## amorphous form of InGaZnO₄, O atom (bonded to 1 In, 1 Ga and 1 Zn; 3.63 Å from the defect) at interstitial H (charge -1; as a hydroxyl; nearest metals Zn at 2.5 Å, Ga at 2.6 Å, Ga at 2.6 Å, Zn at 2.7 Å and In at 3.0 Å)
r2SCAN results
remark: not checked against measurements; a learned potential made the glass; it may ionize in a larger cell; metals trap two of the electrons, and in HSE06 such forms are almost never as stable as charge +1; includes a lasting rearrangement of the glass; without the cell's charged background, about 0.2 eV higher per unit of positive charge; with the core hole its sign may differ
initial-state O 1s binding-energy shift (relative to its element's mean in the defect-free film): 0.16 eV
initial-state O 1s binding-energy shift (relative to the same atom without the defect): -0.02 eV